Simulation summary

Ba2Sr3SnS6 [C2, monoclinic] by HSE => mixing enthalpy with respect to C2/m Ba5SnS6 and C2/m Sr5SnS6 8.873 meV atom⁻¹